Computed values

Calculations on Er3NdK4Se8 (R-3m) with r²SCAN+rVV10 yield a distance to the next valence band of 0.00 eV.